Calculated properties

Crystal; Symmetry; Theory; Remark; Result
Pd3Pt3CoAl2; Cm; EAM (force field); doubtful: it relaxed to a cell whose proportions differ from the given one's by over 8%; bulk modulus 215 GPa
SrZn3; Pmmn; PET-OMAD-S (machine-learned potential); -; "Voigt–Reuss–Hill shear modulus 23.86 GPa; Young's modulus E in the Hill approximation 59.58 GPa; ν_H 0.248; longitudinal acoustic velocity (polycrystalline average) 3.599 km/s; aggregate shear-wave velocity V_S 2.083 km/s; elastic Debye temperature θ_D 247.8 K"